Simulation summary

LaCuO3 in Imma, No. 74, point defect Pd_{Cu}, 1 of 8 replaced / DFT-HSE06 (remark: doubtful: the cells may differ in a second way, such as a distortion that only some of them made, so their differences needn't come from the stated change) / electronic DOS in a window of about ±0.4 eV centered on the Fermi energy 0.067 states/eV per atom
LaRuAsO in P4/nmm, No. 129, point defect Zr_{La}, dopant: Zr, 25% / DFT-PBEsol / electronic DOS in a window of about ±0.4 eV centered on the Fermi energy 0.261 states/eV per atom
V2Al3 in P4132, No. 213 / r²SCAN+rVV10 / electronic DOS in a window of about ±0.4 eV centered on the Fermi energy 0.776 states/eV per atom
AuCu3Zn4 in P4/mmm, No. 123, point defect Sn_{Zn}, 1 of 16 replaced / r²SCAN+SOC / electronic DOS in a window of about ±0.4 eV centered on the Fermi energy 0.234 states/eV per atom
ordered Hf0.75Ti0.25Se1.5Te0.5 in P2/m, No. 10, neutral point defect v_{Te}, 24 atoms per supercell / HSE06+D3(BJ) / electronic DOS in a window of about ±0.4 eV centered on the Fermi energy 0.224 states/eV per atom
Ta4V5WC5 in P3m1, No. 156, point defect B_{C} (site 1 of 5), dopant: B, 20% / DFT-r2SCAN / electronic DOS in a window of about ±0.4 eV centered on the Fermi energy 0.438 states/eV per atom
Cs2AgPbCl6 in I4/mmm, No. 139 / BEEF-vdW / electronic DOS in a window of about ±0.4 eV centered on the Fermi energy 0.163 states/eV per atom
Ti3CrN4 in Pmmm / r²SCAN+rVV10 / electronic DOS in a window of about ±0.4 eV centered on the Fermi energy 0.400 states/eV per atom / spin polarization around the Fermi energy 4.98 % / maximum site-projected spin moment 2.347 Bohr magnetons
Ta3ReSe8 in Imm2, No. 44, point defect As_{Se} (site 3 of 4), dopant: As, 12.5% / DFT-r2SCAN / electronic DOS in a window of about ±0.4 eV centered on the Fermi energy 0.362 states/eV per atom
CaZn3Ga in I4mm, No. 107 / DFT-PBEsol / electronic DOS in a window of about ±0.4 eV centered on the Fermi energy 0.399 states/eV per atom
NpOSe in P4/nmm, No. 129, point defect Sb_{Se}, 1 of 8 replaced / SOGGA (remark: doubtful) / electronic DOS in a window of about ±0.4 eV centered on the Fermi energy 1.763 states/eV per atom / spin polarization around the Fermi energy 87.36 %
MgMn2Te4 in I41/amd, neutral Mg vacancy, 28-atom cell / DFT-r2SCAN / electronic DOS in a window of about ±0.4 eV centered on the Fermi energy 0.397 states/eV per atom / spin polarization around the Fermi energy 91.05 % / net spin magnetic moment per cell 30 Bohr magnetons / maximum site-projected spin moment 4.228 Bohr magnetons
Mg4Pd3In in P4/mmm, No. 123, point defect Ag_{Mg}, 1 of 16 replaced / DFT-HSE06 / electronic DOS in a window of about ±0.4 eV centered on the Fermi energy 0.276 states/eV per atom
Ca6Mg5Al in C2/m, No. 12, neutral point defect v_{Ca} (next to 1 Al, 6 Ca and 7 Mg), 24 atoms per supercell / optB88-vdW / electronic DOS in a window of about ±0.4 eV centered on the Fermi energy 0.754 states/eV per atom
MnAgIn2Se4 in I-42m, No. 121 / DFT-PBEsol / electronic DOS in a window of about ±0.4 eV centered on the Fermi energy 0.311 states/eV per atom / spin polarization around the Fermi energy -53.03 % / maximum site-projected spin moment 3.816 Bohr magnetons
BaIrP in P213, No. 198, point defect Sb_{P}, 1 of 16 replaced / r²SCAN+SOC / electronic DOS in a window of about ±0.4 eV centered on the Fermi energy 0.314 states/eV per atom